Computed values

When an O atom (neighbours Ga at 1.90 Å (which has 4 O), In at 2.20 Å (7 O), In at 2.21 Å (6 O), In at 2.57 Å (6 O); 3.27 Å from the defect) at an O vacancy (charge 0; the missing O was bonded to 2 Ga and 1 Zn; nearest metals Ga at 1.4 Å, Zn at 1.4 Å, Ga at 2.1 Å, Zn at 3.5 Å and Zn at 3.6 Å) in amorphous InGaZnO4 generated with a cooling rate of 3 K/ps is calculated with LAK on r²SCAN geometries (remark: such values missed their lab check; a learned potential made the glass), the quadrupole coupling C_Q of ¹⁷O is 1.38 MHz and the field-gradient asymmetry η is 0.61.